Simulation summary

r2SCAN+rVV10 predicts that LiW2O4I2Br3 [P-1] (temperature: 300) has a r2SCAN-BTE phonon thermal conductivity at room temperature, maximised over all directions of 5.15 W m⁻¹ K⁻¹, an isotopically pure average lattice thermal conductivity at room temperature (r2SCAN, BTE) of 2.77 W m⁻¹ K⁻¹, a r2SCAN BTE 4ph share of heat-carrying phonon scattering at room temperature of 19.0 % and a thermal-conductivity-weighted median phonon mean free path at room temperature from r2SCAN BTE calculations of 6.4 nm.
r2SCAN+rVV10 predicts that Cd2SbAs [Pca21] (temperature: 300) has a r2SCAN-BTE phonon thermal conductivity at room temperature, maximised over all directions of 1.27 W m⁻¹ K⁻¹, an isotopically pure average lattice thermal conductivity at room temperature (r2SCAN, BTE) of 1.10 W m⁻¹ K⁻¹, a r2SCAN BTE 4ph share of heat-carrying phonon scattering at room temperature of 15.0 %, a thermal-conductivity-weighted median phonon mean free path at room temperature from r2SCAN BTE calculations of 63.8 nm, a lattice thermal conductivity along the a axis at room temperature from the Boltzmann transport equation with r2SCAN of 1.27 W m⁻¹ K⁻¹ and a r2SCAN lattice thermal conductivity κ$_{L}$ in the b direction at room temperature from the phonon Boltzmann equation of 1.00 W m⁻¹ K⁻¹.
r2SCAN+rVV10 predicts that Zn3GeAs2Se2 [P-4m2] (temperature: 300) has a r2SCAN-BTE phonon thermal conductivity at room temperature, maximised over all directions of 17.00 W m⁻¹ K⁻¹, an isotopically pure average lattice thermal conductivity at room temperature (r2SCAN, BTE) of 15.94 W m⁻¹ K⁻¹, a r2SCAN BTE 4ph share of heat-carrying phonon scattering at room temperature of 12.1 %, a thermal-conductivity-weighted median phonon mean free path at room temperature from r2SCAN BTE calculations of 145.7 nm, a lattice thermal conductivity along the a axis at room temperature from the Boltzmann transport equation with r2SCAN of 17.00 W m⁻¹ K⁻¹ and a r2SCAN lattice thermal conductivity κ$_{L}$ in the b direction at room temperature from the phonon Boltzmann equation of 17.00 W m⁻¹ K⁻¹.
DFT (r2SCAN) predicts that CsSnBi [Imm2] (temperature: 300) has a r2SCAN-BTE phonon thermal conductivity at room temperature, maximised over all directions of 0.26 W m⁻¹ K⁻¹, an isotopically pure average lattice thermal conductivity at room temperature (r2SCAN, BTE) of 0.25 W m⁻¹ K⁻¹, a r2SCAN BTE 4ph share of heat-carrying phonon scattering at room temperature of 14.8 %, a thermal-conductivity-weighted median phonon mean free path at room temperature from r2SCAN BTE calculations of 12.2 nm, a lattice thermal conductivity along the a axis at room temperature from the Boltzmann transport equation with r2SCAN of 0.26 W m⁻¹ K⁻¹ and a r2SCAN lattice thermal conductivity κ$_{L}$ in the b direction at room temperature from the phonon Boltzmann equation of 0.25 W m⁻¹ K⁻¹.
DFT (r2SCAN) predicts that vysotskite (palladium sulfide) [P4$_{2}$/m] has a r2SCAN-BTE phonon thermal conductivity at room temperature, maximised over all directions of 24.29 W m⁻¹ K⁻¹.
DFT (r2SCAN) gives bixbyite gallium(III) oxide (temperature: 300) a r2SCAN-BTE phonon thermal conductivity at room temperature, maximised over all directions of 9.11 W m⁻¹ K⁻¹, an isotopically pure average lattice thermal conductivity at room temperature (r2SCAN, BTE) of 9.19 W m⁻¹ K⁻¹, a r2SCAN BTE 4ph share of heat-carrying phonon scattering at room temperature of 3.0 %, a thermal-conductivity-weighted median phonon mean free path at room temperature from r2SCAN BTE calculations of 67.0 nm, a lattice thermal conductivity along the a axis at room temperature from the Boltzmann transport equation with r2SCAN of 9.11 W m⁻¹ K⁻¹ and a r2SCAN lattice thermal conductivity κ$_{L}$ in the b direction at room temperature from the phonon Boltzmann equation of 9.11 W m⁻¹ K⁻¹. In experiments on Ga2O3 (β, C2/m), the thermal conductivity is 21 W/(m K).
DFT (r2SCAN) gives actinium oxide (Ac$_{2}$O$_{3}$) [P$\bar{3}$m1] (temperature: 300) a r2SCAN-BTE phonon thermal conductivity at room temperature, maximised over all directions of 3.79 W m⁻¹ K⁻¹, an isotopically pure average lattice thermal conductivity at room temperature (r2SCAN, BTE) of 3.65 W m⁻¹ K⁻¹, a r2SCAN BTE 4ph share of heat-carrying phonon scattering at room temperature of 15.5 %, a thermal-conductivity-weighted median phonon mean free path at room temperature from r2SCAN BTE calculations of 12.9 nm, a lattice thermal conductivity along the a axis at room temperature from the Boltzmann transport equation with r2SCAN of 3.79 W m⁻¹ K⁻¹ and a r2SCAN lattice thermal conductivity κ$_{L}$ in the b direction at room temperature from the phonon Boltzmann equation of 3.79 W m⁻¹ K⁻¹.
DFT (r2SCAN) predicts that GaBe$_{2}$CuTe$_{4}$ [I$\bar{4}$] (temperature: 300) has a r2SCAN-BTE phonon thermal conductivity at room temperature, maximised over all directions of 18.18 W m⁻¹ K⁻¹, an isotopically pure average lattice thermal conductivity at room temperature (r2SCAN, BTE) of 18.56 W m⁻¹ K⁻¹, a r2SCAN BTE 4ph share of heat-carrying phonon scattering at room temperature of 8.9 %, a thermal-conductivity-weighted median phonon mean free path at room temperature from r2SCAN BTE calculations of 224.7 nm, a lattice thermal conductivity along the a axis at room temperature from the Boltzmann transport equation with r2SCAN of 18.18 W m⁻¹ K⁻¹ and a r2SCAN lattice thermal conductivity κ$_{L}$ in the b direction at room temperature from the phonon Boltzmann equation of 18.18 W m⁻¹ K⁻¹.
DFT (r2SCAN) predicts that tungsten(VI) oxide (WO$_{3}$) [P6] (temperature: 300) has a r2SCAN-BTE phonon thermal conductivity at room temperature, maximised over all directions of 7.44 W m⁻¹ K⁻¹, an isotopically pure average lattice thermal conductivity at room temperature (r2SCAN, BTE) of 3.90 W m⁻¹ K⁻¹, a r2SCAN BTE 4ph share of heat-carrying phonon scattering at room temperature of 8.7 %, a thermal-conductivity-weighted median phonon mean free path at room temperature from r2SCAN BTE calculations of 8.2 nm, a lattice thermal conductivity along the a axis at room temperature from the Boltzmann transport equation with r2SCAN of 1.94 W m⁻¹ K⁻¹ and a r2SCAN lattice thermal conductivity κ$_{L}$ in the b direction at room temperature from the phonon Boltzmann equation of 1.94 W m⁻¹ K⁻¹.
DFT (r2SCAN) predicts that La4BiHO3Te [Pmm2] (temperature: 300) has a r2SCAN-BTE phonon thermal conductivity at room temperature, maximised over all directions of 5.48 W m⁻¹ K⁻¹, an isotopically pure average lattice thermal conductivity at room temperature (r2SCAN, BTE) of 4.08 W m⁻¹ K⁻¹, a r2SCAN BTE 4ph share of heat-carrying phonon scattering at room temperature of 8.0 %, a thermal-conductivity-weighted median phonon mean free path at room temperature from r2SCAN BTE calculations of 19.5 nm, a lattice thermal conductivity along the a axis at room temperature from the Boltzmann transport equation with r2SCAN of 5.48 W m⁻¹ K⁻¹ and a r2SCAN lattice thermal conductivity κ$_{L}$ in the b direction at room temperature from the phonon Boltzmann equation of 5.41 W m⁻¹ K⁻¹.
DFT (r2SCAN) predicts that LiSAF (LiSAF) has a r2SCAN-BTE phonon thermal conductivity at room temperature, maximised over all directions of 2.53 W m⁻¹ K⁻¹.
DFT (r2SCAN) gives Ru$_{2}$SrH$_{6}$ [Pnma] (temperature: 300) a r2SCAN-BTE phonon thermal conductivity at room temperature, maximised over all directions of 4.58 W m⁻¹ K⁻¹, an isotopically pure average lattice thermal conductivity at room temperature (r2SCAN, BTE) of 4.50 W m⁻¹ K⁻¹, a r2SCAN BTE 4ph share of heat-carrying phonon scattering at room temperature of 20.0 %, a thermal-conductivity-weighted median phonon mean free path at room temperature from r2SCAN BTE calculations of 55.8 nm, a lattice thermal conductivity along the a axis at room temperature from the Boltzmann transport equation with r2SCAN of 4.35 W m⁻¹ K⁻¹ and a r2SCAN lattice thermal conductivity κ$_{L}$ in the b direction at room temperature from the phonon Boltzmann equation of 4.13 W m⁻¹ K⁻¹.
DFT (r2SCAN) predicts that polar orthorhombic hafnia [Pca2$_{1}$] has a r2SCAN-BTE phonon thermal conductivity at room temperature, maximised over all directions of 12.35 W m⁻¹ K⁻¹.
DFT (r2SCAN) predicts that MgBeS2 [I-42d] has a r2SCAN-BTE phonon thermal conductivity at room temperature, maximised over all directions of 25.51 W m⁻¹ K⁻¹ and a relative increase in r²SCAN κ$_{lat}$ at room temperature on removing phonon-isotope scattering of 3.6 %.
DFT (r2SCAN) predicts that Ga2SbP [I-42d] has a r2SCAN-BTE phonon thermal conductivity at room temperature, maximised over all directions of 28.50 W m⁻¹ K⁻¹.
DFT (r2SCAN) predicts that ordered Ge$_{0.5}$Si$_{0.5}$O$_{2}$ [Cmmm] (temperature: 300, grain: 20) has a r2SCAN-BTE phonon thermal conductivity at room temperature, maximised over all directions of 68.59 W m⁻¹ K⁻¹, an isotopically pure average lattice thermal conductivity at room temperature (r2SCAN, BTE) of 54.97 W m⁻¹ K⁻¹, a r2SCAN BTE 4ph share of heat-carrying phonon scattering at room temperature of 2.3 %, a thermal-conductivity-weighted median phonon mean free path at room temperature from r2SCAN BTE calculations of 64.1 nm, a lattice thermal conductivity along the a axis at room temperature from the Boltzmann transport equation with r2SCAN of 48.31 W m⁻¹ K⁻¹ and a r2SCAN lattice thermal conductivity κ$_{L}$ in the b direction at room temperature from the phonon Boltzmann equation of 40.84 W m⁻¹ K⁻¹.
r2SCAN+rVV10 gives YIn11N12 [Cm] (temperature: 300, grain: 20) a r2SCAN-BTE phonon thermal conductivity at room temperature, maximised over all directions of 63.32 W m⁻¹ K⁻¹, an isotopically pure average lattice thermal conductivity at room temperature (r2SCAN, BTE) of 59.80 W m⁻¹ K⁻¹, a r2SCAN BTE 4ph share of heat-carrying phonon scattering at room temperature of 7.8 %, a thermal-conductivity-weighted median phonon mean free path at room temperature from r2SCAN BTE calculations of 172.1 nm, a lattice thermal conductivity along the a axis at room temperature from the Boltzmann transport equation with r2SCAN of 59.24 W m⁻¹ K⁻¹ and a r2SCAN lattice thermal conductivity κ$_{L}$ in the b direction at room temperature from the phonon Boltzmann equation of 55.92 W m⁻¹ K⁻¹.
DFT (r2SCAN) gives Hf$_{2}$BiLaO$_{7}$ [P4$_{3}$] (temperature: 300) a r2SCAN-BTE phonon thermal conductivity at room temperature, maximised over all directions of 1.11 W m⁻¹ K⁻¹, an isotopically pure average lattice thermal conductivity at room temperature (r2SCAN, BTE) of 1.03 W m⁻¹ K⁻¹, a r2SCAN BTE 4ph share of heat-carrying phonon scattering at room temperature of 15.1 %, a thermal-conductivity-weighted median phonon mean free path at room temperature from r2SCAN BTE calculations of 2.7 nm, a lattice thermal conductivity along the a axis at room temperature from the Boltzmann transport equation with r2SCAN of 0.98 W m⁻¹ K⁻¹ and a r2SCAN lattice thermal conductivity κ$_{L}$ in the b direction at room temperature from the phonon Boltzmann equation of 0.98 W m⁻¹ K⁻¹.
DFT (r2SCAN) predicts that Rh$_{2}$VLuSbAs [P$\bar{4}$m2] (temperature: 300) has a r2SCAN-BTE phonon thermal conductivity at room temperature, maximised over all directions of 9.57 W m⁻¹ K⁻¹, an isotopically pure average lattice thermal conductivity at room temperature (r2SCAN, BTE) of 9.17 W m⁻¹ K⁻¹, a r2SCAN BTE 4ph share of heat-carrying phonon scattering at room temperature of 3.5 %, a thermal-conductivity-weighted median phonon mean free path at room temperature from r2SCAN BTE calculations of 49.5 nm, a lattice thermal conductivity along the a axis at room temperature from the Boltzmann transport equation with r2SCAN of 9.57 W m⁻¹ K⁻¹ and a r2SCAN lattice thermal conductivity κ$_{L}$ in the b direction at room temperature from the phonon Boltzmann equation of 9.57 W m⁻¹ K⁻¹.
DFT (r2SCAN) gives Al$_{4}$CdP$_{4}$S [I$\bar{4}$] (temperature: 300) a r2SCAN-BTE phonon thermal conductivity at room temperature, maximised over all directions of 12.92 W m⁻¹ K⁻¹, an isotopically pure average lattice thermal conductivity at room temperature (r2SCAN, BTE) of 12.85 W m⁻¹ K⁻¹, a r2SCAN BTE 4ph share of heat-carrying phonon scattering at room temperature of 5.9 %, a thermal-conductivity-weighted median phonon mean free path at room temperature from r2SCAN BTE calculations of 206.6 nm, a lattice thermal conductivity along the a axis at room temperature from the Boltzmann transport equation with r2SCAN of 12.92 W m⁻¹ K⁻¹ and a r2SCAN lattice thermal conductivity κ$_{L}$ in the b direction at room temperature from the phonon Boltzmann equation of 12.92 W m⁻¹ K⁻¹.
DFT (r2SCAN) predicts that BiLuTeO$_{6}$ [P2$_{1}$2$_{1}$2$_{1}$] (temperature: 300) has a r2SCAN-BTE phonon thermal conductivity at room temperature, maximised over all directions of 2.29 W m⁻¹ K⁻¹, an isotopically pure average lattice thermal conductivity at room temperature (r2SCAN, BTE) of 2.21 W m⁻¹ K⁻¹, a r2SCAN BTE 4ph share of heat-carrying phonon scattering at room temperature of 4.6 %, a thermal-conductivity-weighted median phonon mean free path at room temperature from r2SCAN BTE calculations of 39.1 nm, a lattice thermal conductivity along the a axis at room temperature from the Boltzmann transport equation with r2SCAN of 2.23 W m⁻¹ K⁻¹ and a r2SCAN lattice thermal conductivity κ$_{L}$ in the b direction at room temperature from the phonon Boltzmann equation of 2.29 W m⁻¹ K⁻¹.
DFT (r2SCAN) predicts that Sn$_{3}$TiO$_{8}$ [Cmmm] (temperature: 300) has a r2SCAN-BTE phonon thermal conductivity at room temperature, maximised over all directions of 26.94 W m⁻¹ K⁻¹, an isotopically pure average lattice thermal conductivity at room temperature (r2SCAN, BTE) of 23.17 W m⁻¹ K⁻¹, a r2SCAN BTE 4ph share of heat-carrying phonon scattering at room temperature of 4.0 %, a thermal-conductivity-weighted median phonon mean free path at room temperature from r2SCAN BTE calculations of 57.8 nm, a lattice thermal conductivity along the a axis at room temperature from the Boltzmann transport equation with r2SCAN of 18.65 W m⁻¹ K⁻¹ and a r2SCAN lattice thermal conductivity κ$_{L}$ in the b direction at room temperature from the phonon Boltzmann equation of 22.07 W m⁻¹ K⁻¹.
r2SCAN+rVV10 gives BeCdSn2As4 [I-42m] a r2SCAN-BTE phonon thermal conductivity at room temperature, maximised over all directions of 14.93 W m⁻¹ K⁻¹.
DFT (r2SCAN) predicts that aluminum arsenate (AlAsO$_{4}$) [I4$_{1}$md] has a r2SCAN-BTE phonon thermal conductivity at room temperature, maximised over all directions of 31.06 W m⁻¹ K⁻¹.